compound & space group & system & theory & result & expt. \\
\hline
TiMoNiAl5 & P2, #3 & - & PET-OMat-S (machine-learned potential) & compression modulus 129 GPa & - \\
Na2O & R-3m, #166 & - & GGA-PBEsol & ΔEf -1.13 eV per atom & Na2O (Fm-3m): formation enthalpy = -99 kcal/mol (298 K) \\
MgCd3SeTe3 & Amm2 & - & GGA-PBEsol & volume 32.2 Å³/atom & - \\
HgGeBi2 & I-42d, #122 & uniaxial [110] strain of -0.8% & r2SCAN meta-GGA & volume 35.0 Å³/atom & - \\